We ran HSE06 hybrid DFT on monoclinic BaAgBiTe₃ (No. 11) and found that its computed energy band gap is 1.26 eV.